Simulation summary

interstitial H near the interface of GeO2 on Ge(001), 6.3 Å into the Ge from interface 1, bonded to 2 Ge at charge +1, bonded to 1 Ge at charge -1 by r2SCAN meta-GGA (remark: one site in one model; shallow levels aren't counted; its depth differs with its charge) → stable charge with the Fermi level at the VBM of Ge 1 e, stable charge with the Fermi level at the CBM of Ge -1 e